Computed values

With ωB97M-V//ωB97X-D3(BJ), we obtain for gaseous Sc(CH3C(O)CHC(CH2)O)(acac)2 (acac: acetylacetonate) a spin multiplicity of the ground state of 2.
Calculations on gaseous Cu(dmap)(OOH) (dmap: 1-dimethylamino-2-propoxide) with ωB97M-V//ωB97X-D3(BJ) yield a spin multiplicity of the ground state of 2.
With ωB97M-V//ωB97X-D3(BJ), we obtain for gaseous IrCp(NCMe)⁺ (rearranged, cation of: (acetonitrile)(cyclopentadienyl)iridium) a ground-state spin multiplicity (2S + 1) of 2.
Calculations on gaseous MoCl2F3 with ωB97M-V//ωB97X-D3(BJ) yield a spin multiplicity of the ground state of 2.
Calculations on gaseous W(OH)Br4 with ωB97M-V//ωB97X-D3(BJ) yield a spin multiplicity of the ground state of 2.
With ωB97M-V//ωB97X-D3(BJ), we obtain for gaseous Fe(C6H6)(C4H6)⁺ (cation of: (benzene)(butadiene)iron) a ground-state spin multiplicity (2S + 1) of 2.
Calculations on gaseous Co(EtCp)(OH) (name: (ethylcyclopentadienyl)(hydroxo)cobalt) with ωB97M-V//ωB97X-D3(BJ) yield a ground-state spin multiplicity (2S + 1) of 4.